Simulation summary

According to DD-PBE0 on HSE06 geometries, a Mo_Hf center in monoclinic HfO2 (charge -2, spin 1, about C1 symmetry, nucleus: O with 2 Hf at 2.01 to 2.03 Å and 1 Mo at 2.06 Å, 2.06 Å from the atom with the most spin) (remark: this charge is never the stable one) has a ¹⁷O isotropic hyperfine coupling constant of 0.17 MHz, a ¹⁷O anisotropic HFCC A_aniso (A∥ = A_iso + 2A_aniso) of 2.81 MHz, a nuclear quadrupole coupling constant of ¹⁷O of 1.43 MHz and a spin density integrated over the atom's Voronoi cell of 0.077 electrons.

According to hybrid DFT (HSE06), La on Ti's site in a stack of monoclinic ZrO2(010) between TiN(001) electrodes with 5.5 more O per nm² (in the electrode's outer plane at interface 1, at a site bonded to 5 N + 1 O, 9.2×10¹³ per cm²) (remark: one site in one model) has a charge state of the La atom by Bader charge partitioning of 1.98 e.

At the DFT (r2SCAN) level, an O atom (bonded to 3 Ga; 3.77 Å from the defect) at interstitial H (charge -1; as H on metal; nearest metals Ga at 1.7 Å, Ga at 2.0 Å, Ga at 2.2 Å, Ga at 2.7 Å and Ga at 2.9 Å) in amorphous Ga-Zn oxide (Ga:Zn = 5:1) (remark: not checked against measurements; a learned potential made the glass; usually not the lowest form at this charge; without the cell's charged background, about 0.2 eV higher per unit of positive charge; with the core hole its sign may differ) shows an initial-state oxygen 1s core-electron binding energy minus its mean value in the film without defects of -0.12 eV and an initial-state chemical shift of the O 1s XPS binding energy from the same atom's defect-free value of 0.00 eV.

According to r2SCAN ΔSCF, an O atom (neighbours Ga at 1.79 Å (which has 4 O), Zn at 2.03 Å (4 O), In at 2.06 Å (5 O); 2.32 Å from the defect) at an O vacancy (charge +2; the missing O was bonded to 2 In, 1 Ga and 1 Zn; nearest metals Ga at 2.1 Å, In at 2.4 Å, In at 2.5 Å, Zn at 2.7 Å and In at 3.0 Å) in amorphous In-Ga-Zn-O (In:Ga:Zn = 4:2:3) (remark: not checked against measurements; a learned potential made the glass; without the cell's charged background, about 0.2 eV higher per unit of positive charge) has an O 1s chemical shift in binding energy, referenced to the average of all O sites in the defect-free film of 0.38 eV.

At the HSE06 ΔSCF level, an added Cl atom (bonded to 1 Si at 2.03 Å; 2.7 Å into the amorphous SiO2 from the interface) at a Si dangling bond (backed by three O) with added Cl (charge 0; 2.9 Å into the amorphous SiO2 from the interface) in a stack of SiO2 on Si(001) (remark: atoms' shifts narrowly missed their lab check; one small model of the interface) shows a Si-VBM-referenced Cl 2p3/2 binding energy Eb with single-line calibration to experiment of 199.76 eV.

According to transition-state theory on rev-vdW-DF2//r2SCAN+rVV10, the reaction Hf(NO3)4 → HfN4O12* (with its ring open) at a full inhibitor layer of bis(dimethylamino)dimethylsilane (bound by SiMe2(NMe2)2 → SiC4H12N* + C2H6N*; 1.3 per nm²) on bare W(110) (1.48 nm² cell, gas at 10 Pa) (remark: not checked against measurements; a product has no bond to the surface, and might desorb; other bonds change too; the adsorbed precursor is ionized, so this holds only at about one per cell; with estimated vibrations) has a log10 of the net turnover frequency in s⁻¹ at 150 °C, neglecting competing reactions of 4.1, a log10 of the net turnover frequency in s⁻¹ at 250 °C, neglecting competing reactions of 4.0 and a log10 of the net turnover frequency in s⁻¹ at 350 °C, neglecting competing reactions of 4.0.

At the PW6B95-D3(BJ)//ωB97X-D3(BJ) level, the gas-phase reaction HfI4 + SiH(OSiH3)3 → HfHI3 + SiI(OSiH3)3 (second reactant: a molecular model of a hydride; surface modeled: silica) (remark: not checked against measurements) shows a reaction enthalpy ΔHr (298 K) of 111.5 kJ/mol.

According to LAK on r2SCAN geometries, an H atom (neighbours Ga at 1.60 Å (which has 3 O), Ga at 2.05 Å (4 O); nearest O at 2.52 and 2.69 Å) at an O vacancy holding one H (charge 0; as H on metal; the missing O was bonded to 2 In and 2 Ga; nearest metals Ga at 1.9 Å, Ga at 2.1 Å, In at 2.2 Å, In at 2.6 Å and Ga at 3.4 Å) in amorphous In-Ga oxide (In:Ga = 2:1) (remark: not checked against measurements; a learned potential made the glass; it may ionize in a larger cell; this form is never the stable one in HSE06) has an A_iso(¹H) of 26.8 MHz, a smallest-magnitude eigenvalue of the ¹H hyperfine matrix of 19.0 MHz, an A_mid(¹H) (hyperfine principal value of intermediate magnitude) of 20.0 MHz and a ¹H hyperfine coupling tensor principal component (largest in magnitude) of 41.5 MHz.